r2SCAN predicts that an In atom (bonded to 5 O; to 6 O without the defect; 2.69 Å from the defect) at an O vacancy (charge +2; the missing O was bonded to 3 In; nearest metals In at 2.3 Å, In at 2.7 Å, In at 2.8 Å, Zn at 2.9 Å and Zn at 3.0 Å) in indium zinc oxide (amorphous, 2 In per 1 Zn) (remark: such values missed their lab check, which had only other elements; a learned potential made the glass; includes a lasting rearrangement of the glass) has an indium-115 quadrupolar coupling C_Q of 274 MHz and an electric-field-gradient (EFG) asymmetry η of 0.66.